Simulation summary

Compound; Case; Functional; Remark; Electron kinetic energy at the ionisation cross-section peak (E_peak) [eV]
gaseous AlH(NMe2); name: (dimethylamido)hydridoaluminium; binary-encounter-Bethe (BEB) theory on G0W0 levels//ωB97X-D3(BJ); not checked against measurements; 66
gaseous BMe2(AsH3); name: (arsine)dimethylboron; binary-encounter-Bethe (BEB) theory on G0W0 levels//ωB97X-D3(BJ); not checked against measurements; 62
gaseous Te(OH)(OtBu); name: (tert-butoxo)(hydroxo)tellurium; binary-encounter-Bethe (BEB) theory on Hartree-Fock orbitals with an ωB97M-V threshold; not checked against measurements; 76
gaseous AlMe3(C2H4); name: (ethylene)trimethylaluminium; binary-encounter-Bethe (BEB) theory on G0W0 levels//ωB97X-D3(BJ); not checked against measurements; 68
gaseous iPrCp; name: isopropylcyclopentadienyl radical; binary-encounter-Bethe (BEB) theory on G0W0 levels//ωB97X-D3(BJ); not checked against measurements; 72
gaseous PFCl2; name: dichlorofluorophosphine; binary-encounter-Bethe (BEB) theory on G0W0 levels//ωB97X-D3(BJ); not checked against measurements; 76
gaseous InCl3(PMe3); name: trichloro(trimethylphosphine)indium; binary-encounter-Bethe (BEB) theory on G0W0 levels//ωB97X-D3(BJ); not checked against measurements; 70
gaseous C2H3Cl; name: chloroethylene; binary-encounter-Bethe (BEB) theory on G0W0 levels//ωB97X-D3(BJ); not checked against measurements; 71